Simulation summary

Calculations on tetragonal YGaAl2N4 in P-42m ([110]–[001] shear strain: +5.4%) with revPBE yield a hole mass (harmonic mean over directions) of 1.815 m_e. With PBEsol, we obtain for rhombohedral ordered Ge0.4Si0.6 in R3m (+2% (0001) biaxial strain) (remark: doubtful: the gap is so narrow that the bands may be inverted) a hole mass (harmonic mean over directions) of 0.157 m_e. With PBEsol, we obtain for tetragonal ordered BaZr0.5Ti0.5O3 in P4/mmm ([100]–[001] shear strain: +1.2%) (remark: doubtful) a hole mass (harmonic mean over directions) of 1.234 m_e. With LDA, we obtain for monoclinic ordered Ga0.5Al0.5P0.75As0.25 in Pm (+1.2% (100) biaxial strain) a hole mass (harmonic mean over directions) of 0.269 m_e. Calculations on trigonal TiGe3C4 in P3m1 with WC yield a hole mass (harmonic mean over directions) of 0.518 m_e. Calculations on cubic perovskite strontium hafnate with rSCAN (remark: doubtful) yield a hole mass (harmonic mean over directions) of 1.242 m_e. Calculations on tetragonal ordered Hf0.75Zr0.25O2 in P-42m (-3% [001] uniaxial strain, lateral dimensions fixed) with GLLB-SC (remark: doubtful) yield a hole mass (harmonic mean over directions) of 2.057 m_e. With r²SCAN, we obtain for orthorhombic ordered Ga0.5Al0.5Sb0.25P0.25As0.5 in Aem2 (-4.5% (010) biaxial strain) a hole mass (harmonic mean over directions) of 0.196 m_e, an energy relative to the unstrained cell of 49.07 meV/atom and a mean in-plane stress, positive in tension of -7.547 GPa. With PBE, we obtain for Sc4In3N7 in R3m a hole mass (harmonic mean over directions) of 0.430 m_e. Calculations on tetragonal Ca2ZrSnO6 in I4/m with r²SCAN (remark: doubtful) yield a hole mass (harmonic mean over directions) of 1.523 m_e. Calculations on rhombohedral PbNb2O6 (lead metaniobate) in R3 (+1% (0001) biaxial strain) with PBEsol yield a hole mass (harmonic mean over directions) of 2.486 m_e. Calculations on tetragonal LaYAl2O6 in I-42m with LDA yield a hole mass (harmonic mean over directions) of 1.054 m_e.